Calculated properties

When rock salt LaP (space group Fm-3m, cubic) (-3% isotropic strain within the (001) plane) is calculated with PBE+D3(BJ), the calculated energy gap is 0.00 eV.
We ran HSE06@PBE on a two-dimensional crystal of MoSeTe (strained +3.6% along both in-plane axes) and found that its calculated energy gap is 1.34 eV.
Experiment gives Si0.5Ge0.5 (alloy, amorphous) an optical gap of 1.45 eV (film, hydrogenated a-Si,Ge:H, about 50 at.% Ge, glow discharge, Tauc plot). When ordered Si0.5Ge0.5 (space group Pmma, orthorhombic) (under biaxial strain of +1% in the (001) plane, other dimensions fixed) is calculated with HSE06@PBE, the calculated energy gap is 0.82 eV.
We ran TPSS on Zr3N2O3 (space group Cmcm, orthorhombic) (6 GPa) and found that its calculated energy gap is 2.97 eV.
When a two-dimensional crystal of ordered In0.75Ga0.25Se0.75S0.25 (strained -1.5% along both in-plane axes) is calculated with HSE06@PBE, the calculated energy gap is 2.69 eV.
We ran PBE on BaZrTe6 (space group Amm2, orthorhombic) (+3% isotropic strain within the (001) plane) and found that its calculated energy gap is 0.00 eV.
When LaTaO4 (space group P-4m2, tetragonal) (at the lattice parameters of YTaO4) is calculated with GW (G0W0 from PBE), the calculated energy gap is 2.84 eV.
When MoRe2Se4 (space group P1, triclinic) is calculated with mBJ, the calculated energy gap is 1.28 eV.
When KLaHfPbO6 (space group F-43m) (on the lattice of KLaHfTiO6) is calculated with WC, the calculated energy gap is 3.13 eV.
When K2ZrWO6 (space group P4/mmm, tetragonal) is calculated with r2SCAN, the calculated energy gap is 0.00 eV.
When ordered MgCdPBr0.5Cl0.5 (space group C2, monoclinic) is calculated with HSE06@PBE, the calculated energy gap is 2.39 eV.
When KF (Fm-3m) is measured, the band gap is 10.8 eV. We ran r2SCAN+SOC on KF (space group Fm-3m, cubic) and found that its calculated energy gap is 6.60 eV.
Experimentally, MgSnO3 (phase not stated) has an optical gap of 3.38 eV (film, direct allowed, spray-deposited from 1:1 Mg:Sn solution, annealed at 500 C, Tauc plot). We ran HSE06@PBE on MgSnO3 (space group R32, rhombohedral) and found that its calculated energy gap is 3.77 eV.
We ran HSE06@PBE on ordered Sn0.5Si0.5O2 (space group Cmmm, orthorhombic) (-1% isotropic strain within the (001) plane) and found that its calculated energy gap is 4.22 eV.
We ran PBEsol on CdCu2O3 (space group P3m1, trigonal) (+0.8% isotropic strain within the (0001) plane) and found that its calculated energy gap is 0.00 eV.
We ran PBE on TiTaMo6 (space group P4/mmm, tetragonal) (+2% [100] uniaxial strain) and found that its calculated energy gap is 0.00 eV.